Computed values

We ran HSE06+D3(BJ)-ATM on BiSbSeS2 [R3m] (remark: doubtful: it includes the strain energy of another functional's geometry) and found that its ΔE_mix vs. R3m BiSbS3 and R3m BiSbSe3 is -13.07 meV per atom.